BiCu2Mg2Sb [P-4m2, No. 115]
functional: r2SCAN meta-GGA
elastic constant C33: 106.4 GPa
elastic constant C44: 45.61 GPa
Poisson's ratio (Voigt–Reuss–Hill average): 0.269
speed of sound (longitudinal, polycrystalline): 4.185 km s⁻¹
transverse wave speed c_T in a polycrystalline solid: 2.354 km s⁻¹
Θ_D (elastic): 284.6 K

β-Ge2Mo [I4/mmm, No. 139], -1.2% (100) biaxial strain
functional: MS2
N(E) within ~0.2 eV of E_F: 0.147 states/eV per atom

ZnCu2GeSe4 [I-4]
functional: GGA-PBEsol
reflectance at 589 nm: 27.09 %
n(589 nm): 2.892
imaginary part of the refractive index at 589 nm: 0.848
n(193 nm): 1.966
imaginary part of the refractive index at 193 nm: 2.214

Be2SnPbAs4 [I-4]
functional: PET-OMAD-S (machine-learned potential)
elastic constant C44: 42.12 GPa
Poisson's ratio (Voigt–Reuss–Hill average): 0.274
speed of sound (longitudinal, polycrystalline): 4.174 km s⁻¹
transverse wave speed c_T in a polycrystalline solid: 2.331 km s⁻¹
Θ_D (elastic): 274.1 K

AsBaFTe2 [C2/m, No. 12]
functional: HSE06+D3(BJ)
calculated minimum vertical band gap: 0.396 eV
reciprocal of the direction-averaged inverse hole effective mass: 0.066 m0

SSe9Ta4W [R3m, No. 160]
functional: r2SCAN+rVV10
N(E) within ~0.4 eV of E_F: 0.512 states/eV per atom

As2Ga2ORb2 [C2/m, No. 12]
functional: revM11
calculated minimum vertical band gap: 6.099 eV
optical transition energy (median): 9.941 eV

Nb3B4 [Immm], +3.6% uniaxial strain along [100], other dimensions held
functional: optPBE-vdW
N(E) within ~0.2 eV of E_F: 0.307 states/eV per atom

Mg2Ir2Ga3 [C2/m]
functional: mBEEF
N(E) within ~0.2 eV of E_F: 0.369 states/eV per atom

BiIn2O6Sc [P-6m2, No. 187], constrained to the YBiIn2O6 lattice
functional: GGA-PBEsol
electron band mass: 0.48 m0

Cs4O4Sn [C2/m, No. 12]
functional: r2SCAN meta-GGA
volumetric mass density: 5.064 g/cm^3
nearest-neighbor distance averaged over all atoms: 2.447 Å
unit cell dimension a: 10.55 Å
b: 6.893 Å
unit-cell edge length c: 6.804 Å
∠(a, c) of the conventional cell: 108.8 degrees

Fe5Ga4Mn [P4/mmm, No. 123]
functional: SevenNet-l3i5 (machine-learned potential)
atomic volume: 12.4 Å3/atom

AlIn3O [Pm-3m, No. 221], constrained to the Sc3AlO lattice
functional: HSE06 hybrid DFT
N(E) within ~0.2 eV of E_F: 0.340 states/eV per atom

Cl [P2_1/c, No. 14]
functional: HSE06+D3(BJ)
calculated band gap E_g: 3.61 eV

TaMnNi5Rh [Pmmm], +0.8% uniaxial strain along [010]
functional: PBEsol+DMFT
calculated band gap E_g: 0.00 eV

hexagonal close-packed Al
functional: r2SCAN meta-GGA
N(E) within ~0.2 eV of E_F: 0.385 states/eV per atom
average Fermi velocity: 15.34 10⁵ m/s
Voigt–Reuss–Hill shear modulus: 29.91 GPa
E_Hill: 80.64 GPa
energy difference ΔE with respect to the Pm-3n phase: -52.39 meV/atom
Poisson's ratio (Voigt–Reuss–Hill average): 0.348
measured: Al (Fm-3m): Young's modulus = 70 GPa (thin rod), Poisson's ratio = 0.33 (cast); Al (fcc, Fm-3m): shear modulus = 25.5 GPa